Simulation summary

DFT (r2SCAN) run on IrSrO4 in C2/c, (001) face, O termination above O and SrIr finished: surface energy = 0.7 J/m^2
DFT (r2SCAN) run on Al8Ni2Ca in Pbam, (100) face, Al termination above CaNiAl3 finished: surface energy = 1.2 J/m^2
DFT (r2SCAN) run on Pt2Ho in Fd-3m, (111) face, half a plane of Pt termination above Ho finished: surface energy = 1.8 J/m^2
DFT (r2SCAN) run on YCuAs2 in P4/nmm, (100) surface, ending in YCuAs2 over YCuAs2 finished: surface energy = 1.2 J/m^2
DFT (r2SCAN) run on NbY3O7 in P-1, (102) face, O termination above O and O finished: surface energy = 0.9 J/m^2
DFT (r2SCAN) run on α-TaBiO4, (101) face, Bi termination above O finished: surface energy = 0.9 J/m^2
r2SCAN+rVV10 run on Sr3SbP in Pnma, (001) face, 2 Sr termination above Sr finished: surface energy = 0.7 J/m^2
DFT (r2SCAN) run on WCs2O4 in Pnma, (100) face, Cs termination above 3 O, W and CsO finished: surface energy = 0.2 J/m^2
r2SCAN+rVV10 run on K3NbS4 in Pnma, (011) surface, ending in S over KS finished: surface energy = 0.3 J/m^2
DFT (r2SCAN) run on ZrCaTeO6 in P-31c, (0001) face, half a plane of Ca termination above 3 O finished: surface energy = 0.8 J/m^2
DFT (r2SCAN) run on Cd2P2O7 in P-1, (001) surface, ending in 2 O over CdO finished: surface energy = 0.5 J/m^2
r2SCAN+rVV10 run on SnAu2F8 in P-1, (1-11) face, F termination above F and AuF finished: surface energy = 0.6 J/m^2
DFT (r2SCAN) run on Ga3Co4Ta in I4/mmm, (101) face, half a plane of Ga termination above Co, Ga, Co and Ta finished: surface energy = 2.2 J/m^2
r2SCAN+U run on MnLaSbO6 in P312, (11-20) face, O termination above O and O finished: surface energy = 1.4 J/m^2
DFT (r2SCAN) run on Ru7Ba2O18 in P-1, (010) face, half a plane of RuO2 termination above O finished: surface energy = 1.0 J/m^2
DFT (r2SCAN) run on In2Sc4O in I4/mmm, (001) face, Sc termination above In finished: surface energy = 0.8 J/m^2